Computed values

crystal, space group, system, functional, remark, cleavage energy [J m⁻²]
ordered Sn0.75Ge0.25SSe, Pm, "2D sheet, 1 layer", r2SCAN+D3(BJ), -, 0.30
CoSeS, P3m1, "2D sheet, 3 layers", r2SCAN+rVV10, -, 0.67
VMg2I6, P-31m, "2D sheet, 1 layer", rVV10, -, 0.27
diindium pentatelluride, C2/m, "2D sheet, 2 layers", HSE06+D3, -, 0.21
HfTiPt2Se8, C2, "sheet, 1 layer", PET-OMAD-S+D3(BJ) (machine-learned potential), -, 0.73
RhInBr6, C2, "2D sheet, 2 layers", HSE06+D3, -, 0.15
MoTaS2Te2, Pm, "2D sheet, 1 layer", r2SCAN+rVV10, -, 0.45
CdAt2, R-3m, "2D sheet, 4 layers", HSE06+D3, -, 0.16
Mo2WS5Te, Cm, "2D sheet, 3 layers", r2SCAN+D3(BJ), -, 0.51
SnGeTe2, R3m, "sheet, 1 layer", rev-vdW-DF2, -, 0.48
Pd3PtSe8, C2/m, "2D sheet, 2 layers", r2SCAN+D3(BJ), -, 0.62
BiSbS3, C2/m, "2D sheet, 1 layer", r2SCAN+D3(BJ), -, 0.27
TlF, Pbcm, "sheet, 2 layers", LDA, doubtful, 0.29
ordered HfSe1.25Te0.75, Pm, "2D sheet, 2 layers", r2SCAN+D3(BJ), -, 0.34
TaMoS3Se, Cm, "sheet, 3 layers", rVV10, -, 0.51
AlInS3, C2/m, "2D sheet, 1 layer", MACE-MPA-0+D3(BJ) (machine-learned potential), -, 0.31